formula	symmetry	case	theory	remark	result	observed
Cr2InB2	Cmmm	-	rVV10	doubtful: it includes the strain energy of another functional's geometry	formation enthalpy -0.1 eV per atom	-
ordered MgS0.5Te0.5	I-42d	under 1 GPa	hybrid DFT (HSE06)	-	atomic volume 27 Å³/atom	-
Ni2Au	I4/mmm	-	hybrid DFT (HSE06)	doubtful: it relaxed to a cell whose proportions differ from the given one's by over 8%	wavenumber of the lowest-lying optical phonon at the Brillouin zone centre (negative if imaginary) 137.7 1/cm	-
CaMg3Se4	Cm	under 1 GPa	DFT (PBEsol)	-	atomic volume 25 Å³/atom	-
AuS2	Pa-3	-	DFT (PBEsol)	-	wavenumber of the lowest-lying optical phonon at the Brillouin zone centre (negative if imaginary) 36.78 1/cm	-
CdB2GeO6	R-3	on the lattice of MgB2GeO6	GW (G0W0@r²SCAN)	-	calculated minimum direct energy gap 7.513 eV	-
CdAs2	I4122	-3% biaxial strain in the (001) plane, other dimensions held	PET-MAD-S 1.6 (machine-learned potential)	-	elastic strain energy 13.09 meV per atom; half-trace of the in-plane stress tensor (compression negative) -2.908 GPa	-
Ti3TaNb2W3Al3	Imm2	biaxial ε_∥ = -1%, (001) plane	PET-OMat-S+D3(BJ) (machine-learned potential)	-	atomic volume 16 Å³/atom	-
moganite (silicon dioxide)	-	biaxial ε_∥ = +1.5%, (010) plane	r²SCAN+D3(BJ)-ATM	-	wavenumber of the lowest-lying optical phonon at the Brillouin zone centre (negative if imaginary) 63.20 1/cm; ⟨ε_∞⟩ 2.375; mean long-wavelength refractive index 1.541	unstrained SiO2 (amorphous): electronic permittivity 2.13; unstrained SiO2 (quartz, P3121): refractive index 1.54 (natural)
TiNbGe	Ima2	-	DFT (PBEsol)	-	DOS within ~0.2 eV of E_F 0.641 states/eV per atom; shear modulus (VRH average) 107.2 GPa; Hill-averaged Young's modulus 265.1 GPa; directionally averaged bare plasma frequency 3.662 eV; orientationally averaged ρλ figure of merit 13.29 10⁻¹⁶ Ω m²; Voigt-Reuss-Hill Poisson ratio ν_VRH 0.236	-
SnPbSe4O12	P-1	-	DFT (r2SCAN)	-	m_h* (harmonic average over directions) 2.958 m_e; frequency of the highest optical mode at Γ in the computed cell 862.4 1/cm; ΔH_mix relative to SnSe2O6 (P21/c) and PbSe2O6 (P21/c) -0.270 meV per atom	-
ordered BiTeSe0.5S0.5	P-1	-	rev-vdW-DF2	without LO-TO splitting	ω_max(Γ) 252 1/cm	-
Zr2Ta2Pt	I4/mmm	-	DFT (r2SCAN)	-	DOS within ~0.2 eV of E_F 0.892 states/eV per atom; directionally averaged bare plasma frequency 4.871 eV; ab-plane unscreened plasma frequency 5.238 eV; ω_p ∥ c 4.037 eV; orientationally averaged ρλ figure of merit 9.552 10⁻¹⁶ Ω m²; ab-plane ρ × λ 8.295 10⁻¹⁶ Ω m²	-
AlSc2In3N6	P3m1	-	DFT (PBEsol)	without LO-TO splitting	ω_max(Γ) 647 1/cm	-
MgPb2ZnSe4	P-42m	-	DFT (r2SCAN)	-	wavenumber of the lowest-lying optical phonon at the Brillouin zone centre (negative if imaginary) 34.52 1/cm	-
Y4Se3O4	Amm2	-	PBEsol0	doubtful: the k-mesh, or the interpolation on it, may be too coarse	calculated minimum direct energy gap 2.777 eV	-
CaLaAlSi	Amm2	-	DFT (r2SCAN)	-	atomic volume 27 Å³/atom	-
ordered Ga0.25Al0.75P0.5Sb0.5	P-4m2	uniaxial [001] strain of +2%	r²SCAN+D4+SOC	-	calculated minimum direct energy gap 0.922 eV	-
manganese(II) metasilicate (MnSiO3)	R-3	biaxial ε_∥ = +0.8%, (0001) plane	HISS	without LO-TO splitting	ω_max(Γ) 824 1/cm	-
CuAuSn	I4/mmm	biaxial ε_∥ = +1.5%, (001) plane	r²SCAN+SOC	doubtful	elastic strain energy 2.545 meV per atom	-
HfZr3Zn2	P4mm	-	PET-OMat-S (machine-learned potential)	-	bulk modulus 95 GPa	-
AlBN2	P3m1	-	WC	-	atomic volume 8 Å³/atom	-
HfPd	P4/nmm	-	hybrid DFT (HSE06)	-	atomic volume 18 Å³/atom	-
La3Au3SbP2H3	R3	-	revTPSS	-	calculated band-gap energy 0.2 eV	-
NiAuIn	F-43m	-	DFT (PBEsol)	-	wavenumber of the lowest-lying optical phonon at the Brillouin zone centre (negative if imaginary) 119.3 1/cm; electron-phonon coupling constant λ 0.264; 300 K electron mean free path 14.03 nm	-
Cs3TaO2S2	Imm2	-	PET-OMat-S (machine-learned potential)	-	atomic volume 38 Å³/atom	-
ordered MgSe0.5Te0.5	P3m1	-	PBE0+SOC	-	calculated minimum direct energy gap 3.022 eV	-
Zr3V2Zn	P4/mmm	at the lattice parameters of Zr3Ti2Zn	BEEF-vdW	-	calculated band-gap energy 0.0 eV	-
ordered Cs2CdSn0.5Si0.5	Amm2	-	DFT (r2SCAN)	-	formation enthalpy -0.2 eV per atom	-
Co4ZrTaSi4	Cmmm	biaxial ε_∥ = +1.6%, (001) plane	hybrid DFT (HSE06)	-	atomic volume 13 Å³/atom	-
Ag2CdSiSe3Te	Cm	under biaxial strain of +3% in the (100) plane, other dimensions fixed	MS2	-	calculated minimum direct energy gap 0.575 eV	-
Cs2PdF3Cl	Amm2	-	HISS	doubtful	m_h* (harmonic average over directions) 4.817 m_e	-